With HSE06 with spin–orbit coupling, we obtain for In3AsTe3 (Cm) a undoped Seebeck coefficient (best conducting, 300 K) of -152 μV/K, a undoped Seebeck coefficient (best conducting, 600 K) of -77 μV/K, a undoped Seebeck coefficient (best conducting, 900 K) of -48 μV/K, a undoped Seebeck coefficient (second, 300 K) of -501 μV/K, a undoped Seebeck coefficient (second, 600 K) of -298 μV/K and a undoped Seebeck coefficient (second, 900 K) of -234 μV/K.